Within ωB97M-V/SMD//B3LYP-D4 with no outer waters, the [Pb(H₃SiO₄)₂(H₂O)₂] species in an aqueous medium (distorted seesaw, singlet, ligand bound by 2 O, protonated at O ×6; ligand, in any protonation state: silicate) is found to have a smallest Wiberg bond order of the Pb–O bonds to the ligand of 0.42, a max. Wiberg bond order Pb···O (ligand) of 0.49, a lowest Pb–OH2 Wiberg bond index of 0.13 and a highest WBI among the Pb–H2O bonds of 0.20.